Task: estimate the MACE-MPA-0 (machine-learned potential) result for trigonal SrMn₂As₂ (space group P-3m1) (remark: not the ground state).
Answer: atomic volume 21.5 Å3/atom

Q: What does PET-OMat-S (machine-learned potential) give for orthorhombic W₄Mo₃ (space group Fmmm)?
A: The bulk modulus B is 274 GPa.

Task: estimate the SevenNet-l3i5 (machine-learned potential) result for hcp Cu (remark: without LO-TO splitting).
Answer: ω_max(Γ) 269 1/cm

Task: estimate the MACE-MPA-0 (machine-learned potential) result for ZrTa2NbN4 (space group P2/m).
Answer: lowest zone-centre optic mode frequency (negative when imaginary) -141.6 1/cm

Task: estimate the EAM (force field) result for orthorhombic Fe₂PtPdNi₄ (space group Amm2).
Answer: atomic volume 11.9 Å3/atom

Q: What does DFT (PBE) give for trirutile-type Al₂TeO₆?
A: The computed bandgap energy is 1.85 eV.

Q: What does PBE+D3(BJ) give for triclinic Bi₃As₅O₁₂ (space group P1)?
A: The formation enthalpy is -1.22 eV atom⁻¹.

Q: What does GFN1-xTB (tight binding) give for rock-salt InN ((001) in-plane biaxial strain of +0.75%)?
A: The elastic strain energy is 1.828 meV per atom and the average in-plane stress (tensile positive) is 2.279 GPa.

Q: What does DFT (PBEsol) give for orthorhombic MnFePt (space group Fmm2)?
A: The net magnetization is 0.00 μB/atom.

Q: What does PET-OMAD-S (machine-learned potential) give for defect chalcopyrite HgIn₂Te₄ (space group I-4)?
A: The formation enthalpy is -0.26 eV atom⁻¹.

Task: estimate the MS2 result for trigonal GaAl₂P₂N (space group P3m1).
Answer: atomic volume 17.0 Å3/atom

Q: What does DFT (PBEsol) give for CaMgGe2Si2 (space group R3m) (-3% uniaxial strain along [1-100])?
A: The atomic volume is 20.7 Å3/atom.

Q: What does PET-MAD-S 1.6 (machine-learned potential) give for AlBSb2 (space group R3m) (+0.75% biaxial strain in the (0001) plane)?
A: The elastic strain energy is 1.068 meV per atom and the average in-plane stress (tensile positive) is 0.958 GPa.

Q: What does DFT (PBE) give for monoclinic Fe₃Co₂Pd₅ (space group C2/m) ((100) in-plane biaxial strain of +0.8%)?
A: The net magnetization is 1.45 μB/atom.

Task: estimate the r2SCAN meta-GGA result for TiSiO4 (space group C2/m) (remark: doubtful).
Answer: average electron effective mass 4.63 m_0

Task: estimate the MACE-MPA-0 (machine-learned potential) result for orthorhombic SnGe₉ (space group Imm2).
Answer: Hill-averaged shear modulus G_H 35.60 GPa, Young's modulus (Voigt–Reuss–Hill average) 90.81 GPa, Poisson's ratio from the Hill-averaged bulk and shear moduli 0.276, Vickers hardness (empirical model) 5.376 GPa, longitudinal acoustic velocity (polycrystalline average) 4.676 km/s and isotropic aggregate V_S 2.603 km/s

Task: estimate the DFT (PBE) result for Hf2Ni2GeSi3 (space group Pm) (-1% uniaxial strain along [100]).
Answer: lattice constant a 5.473 Å, lattice constant b 3.715 Å, unit-cell edge length c 6.444 Å, density 8.000 g/cm3, mean NN distance 2.428 Å and distance from silicon to the closest atom in its first coordination shell 2.308 Å

Task: estimate the r2SCAN meta-GGA result for hexagonal ZrCo₆Ge₃Si₃ (space group P-6m2) ((0001) in-plane biaxial strain of +1.6%).
Answer: atomic volume 12.7 Å3/atom

Task: estimate the DFT (PBEsol) result for orthorhombic TaTi₂PtSi₄ (space group Pmmm).
Answer: formation enthalpy -0.49 eV atom⁻¹

Q: What does optB86b-vdW give for trigonal Ti₃W₃Al₂C₄ (space group P3m1)?
A: The DOS within ~0.4 eV of E_F is 0.387 states/eV per atom.

Task: estimate the LAK result for orthorhombic WO₃ (space group Pbca) (remark: doubtful).
Answer: average electron effective mass 0.44 m_0
Measurements on WO3 (P21/c) find an electron mass of 0.9 m_e (298 K, approximate value).

Q: What does DFT (PBEsol) give for orthorhombic KYHf₂O₆ (space group Amm2) (remark: doubtful)?
A: The average electron effective mass is 1.10 m_0.

Q: What does DFT (PBEsol) give for tetragonal Mn₃Ga (uniaxial [100] strain of +1%)?
A: The net magnetization is 0.40 μB/atom.
Measurements on unstrained Mn3Ga (tetragonal D0_22, I4/mmm) find a saturation moment per atom of 0.25 μB (approximate value).

Task: estimate the DFT (PBEsol) result for hexagonal CuGaSe₂ (space group P6₃/mmc).
Answer: formation enthalpy -0.19 eV atom⁻¹
When CuGaSe2 (I-42d) is measured, the formation enthalpy is -316.6 kJ/mol.

Q: What does DFT (PBEsol) give for a freestanding sheet of Mo₂SSe₃ (remark: doubtful)?
A: The CBM depth below vacuum is 4.07 eV.

Task: estimate the DFT (PBEsol) result for hexagonal NiGa₂SnO₆ (space group P-6m2).
Answer: density 6.203 g/cm3, mean NN distance 1.961 Å, lattice constant a 3.353 Å, unit-cell edge length c 11.35 Å and average nearest-neighbor distance at the 7-coordinate Ga site 2.186 Å

Task: estimate the HSEsol result for KCu3MnS4 (space group P-43m).
Answer: net magnetization 0.33 μB/atom

Task: estimate the DFT-LDA result for orthorhombic BaSrZr₂O₆ (space group Amm2).
Answer: average electron effective mass 0.51 m_0

Q: What does r2SCAN meta-GGA give for hexagonal TiS (space group P-6m2)?
A: The computed bandgap energy is 0.00 eV.

Task: estimate the HSE06@PBE result for Ge5SSe2Te2 (space group Cm) (-1.5% biaxial strain in the (001) plane) (remark: doubtful: the step to a band edge, which was taken from another method's bands, may not hold here).
Answer: computed bandgap energy 0.39 eV

Q: What does DFT (PBE) give for SrAl2HfO6 (space group Imm2)?
A: The density is 6.475 g/cm3, the mean NN distance is 1.976 Å, the lattice constant a is 5.384 Å, the lattice constant b is 7.528 Å, the unit-cell edge length c is 5.265 Å and the average nearest-neighbor distance at the 5-coordinate Hf site is 2.124 Å.

Task: estimate the r2SCAN meta-GGA result for rutile TiO₂.
Answer: lowest zone-centre optic mode frequency (negative when imaginary) 77.29 1/cm, direction-averaged optical dielectric constant 6.997 and direction-averaged n(0) 2.645
Measurements on it find an electronic permittivity of 7.37 (rutile, weighted mean over directions) and a refractive index of 2.75 (rutile, at 589 nm).